| compound | case | method | remark | result |
|---|---|---|---|---|
| gaseous BH2(NH3) | name: amminedihydridoboron | B2GP-PLYP-D3(BJ)//ωB97X-D3(BJ) | not checked against measurements | IE_v 6.06 eV; adiabatic IE 5.55 eV; adiabatic EA (anion relaxes to weakly associated fragments) 1.46 eV; negative-ion vertical detachment energy (ion made up of loosely held fragments) 1.31 eV |
| gaseous CoBr | name: cobalt monobromide | PBE0-D3(BJ)//ωB97X-D3(BJ) | not checked against measurements; not a one-electron transition, so may not be a spectrum's first strong band | IE_v 8.48 eV |
| gaseous SnCl2I2 | name: dichlorodiiodotin | B2GP-PLYP-D3(BJ)//ωB97X-D3(BJ) | not checked against measurements | IE_v 9.98 eV; adiabatic IE 9.59 eV; EA_adiab 2.71 eV |
| gaseous AsS2 | name: arsenic disulfide | r2SCAN-D4//ωB97X-D3(BJ) | not checked against measurements | IE_v 9.29 eV; adiabatic ionization potential with rearrangement of the cation 8.13 eV; electron affinity (vertical) 2.76 eV; EA_adiab 3.14 eV; vertical electron detachment energy of the anion 3.26 eV |
| gaseous NiO(OH) | name: hydroxooxonickel | CCSD(T)//ωB97X-D3(BJ) | not checked against measurements | IE_v 10.66 eV; electron affinity (vertical) 2.98 eV; EA_adiab 3.02 eV; vertical electron detachment energy of the anion 3.11 eV |
| gaseous LiCl | name: lithium chloride | B2GP-PLYP-D3(BJ)//ωB97X-D3(BJ) | not checked against measurements | IE_v 9.91 eV; adiabatic IE 9.62 eV; electron affinity (vertical) 0.54 eV; vertical electron detachment energy of the anion 0.62 eV |
| gaseous BMe2Et | name: ethyldimethylborane | B2GP-PLYP-D3(BJ)//ωB97X-D3(BJ) | - | IE_v 10.36 eV; adiabatic IE 9.30 eV |
| gaseous AsBr | name: arsenic monobromide | ωB97M-V//ωB97X-D3(BJ) | not checked against measurements | IE_v 8.82 eV; adiabatic IE 8.70 eV; electron affinity (vertical) 1.27 eV; EA_adiab 1.40 eV; vertical electron detachment energy of the anion 1.50 eV |
| gaseous SiEt2Cl2 | name: dichlorodiethylsilane | ωB97M-V//ωB97X-D3(BJ) | not checked against measurements | IE_v 10.31 eV; adiabatic IE 9.56 eV |
| gaseous RhCp(PF3) | name: (cyclopentadienyl)(trifluorophosphine)rhodium | PBE0-D3(BJ)//ωB97X-D3(BJ) | not checked against measurements; a ground state's spin is unsure | IE_v 7.03 eV; adiabatic IE 6.72 eV; electron affinity (vertical) 1.26 eV; EA_adiab 1.77 eV |
| gaseous TaF5(C2H4) | name: (ethylene)pentafluorotantalum | PBE0-D3(BJ)//ωB97X-D3(BJ) | not checked against measurements | IE_v 11.79 eV; electron affinity (vertical) 0.64 eV; EA_adiab 1.78 eV; vertical electron detachment energy of the anion 3.02 eV |
| gaseous Mo(C2H4)(CO)5 | name: pentacarbonyl(ethylene)molybdenum | r2SCAN-D4//ωB97X-D3(BJ) | not checked against measurements | IE_v 8.20 eV; adiabatic IE 8.03 eV; adiabatic EA (anion relaxes to weakly associated fragments) 1.03 eV; negative-ion vertical detachment energy (ion made up of loosely held fragments) 2.21 eV |
| gaseous As4 | name: tetraarsenic | CCSD(T)//ωB97X-D3(BJ) | - | IE_v 8.94 eV; adiabatic IE 8.44 eV |
| gaseous CH2BrI | name: bromoiodomethane | PBE0-D3(BJ)//ωB97X-D3(BJ) | - | IE_v 9.44 eV |
| gaseous SnF(dmamp) | name: (1-dimethylamino-2-methyl-2-propoxo)fluorotin | r2SCAN-D4//ωB97X-D3(BJ) | not checked against measurements | IE_v 8.34 eV; adiabatic IE 8.04 eV; adiabatic electron affinity (AEA) for forming the rearranged anion 0.26 eV; vertical detachment energy of the rearranged anion 1.21 eV |
| gaseous V(OH)2 | name: dihydroxovanadium | ωB97M-V//ωB97X-D3(BJ) | not checked against measurements | IE_v 7.76 eV; adiabatic IE 7.57 eV |
| gaseous MoCp2Me2 | name: bis(cyclopentadienyl)dimethylmolybdenum | ωB97M-V//ωB97X-D3(BJ) | not checked against measurements | IE_v 6.07 eV; adiabatic IE 5.84 eV; EA_adiab 0.15 eV |
| gaseous BH(OH)2 | name: dihydroxyborane | CCSD(T)//ωB97X-D3(BJ) | not checked against measurements | IE_v 12.46 eV; adiabatic IE 11.34 eV |
| gaseous WCp2 | name: bis(cyclopentadienyl)tungsten | r2SCAN-D4//ωB97X-D3(BJ) | not checked against measurements | IE_v 5.88 eV; adiabatic IE 5.82 eV; electron affinity (vertical) 0.26 eV; EA_adiab 0.35 eV; vertical electron detachment energy of the anion 0.27 eV |
| gaseous PdCl | name: palladium monochloride | PBE0-D3(BJ)//ωB97X-D3(BJ) | not checked against measurements | IE_v 9.71 eV; adiabatic IE 9.67 eV; electron affinity (vertical) 1.88 eV; EA_adiab 1.89 eV; vertical electron detachment energy of the anion 1.94 eV |
| gaseous Si2Br6 | name: hexabromodisilane | r2SCAN-D4//ωB97X-D3(BJ) | this method's mean absolute error is over its lab check's limit | IE_v 9.43 eV |
| gaseous Rh(hfac)(CO)2 | name: dicarbonyl(hexafluoroacetylacetonato)rhodium | B2GP-PLYP-D3(BJ)//ωB97X-D3(BJ) | not checked against measurements | IE_v 9.33 eV; adiabatic IE 9.14 eV; electron affinity (vertical) 1.30 eV; EA_adiab 1.80 eV; vertical electron detachment energy of the anion 2.06 eV |
| gaseous Mg(vinyl)Cl | name: chloro(vinyl)magnesium | ωB97M-V//ωB97X-D3(BJ) | not checked against measurements | IE_v 9.97 eV; adiabatic IE 9.00 eV; EA_adiab 0.52 eV; vertical electron detachment energy of the anion 1.17 eV |
| gaseous PbF4 | name: lead tetrafluoride | r2SCAN-D4//ωB97X-D3(BJ) | not checked against measurements | IE_v 13.76 eV; adiabatic IE 13.12 eV; electron affinity (vertical) 3.20 eV; EA_adiab 4.11 eV; vertical electron detachment energy of the anion 4.64 eV |